First-principles data

The reaction O-H* + Ta(OMe)5 → O-Ta(OMe)4* + MeOH (first ligand exchange) on α-cristobalite SiO2(101) at a hydroxyl coverage of 4.9 nm⁻² (one OH per silanol Si) (cell area 1.63 nm²) was studied in r2SCAN+rVV10 (remark: this method missed its lab check on barriers), where its intrinsic activation energy (adsorbed state to transition state) equals 0.02 eV, its transition-state energy relative to the separated reactants equals -1.46 eV, its reverse activation energy relative to the adsorbed products equals 0.50 eV and its overall energy barrier including desorption (largest rise from any state to a subsequent one) equals 1.07 eV.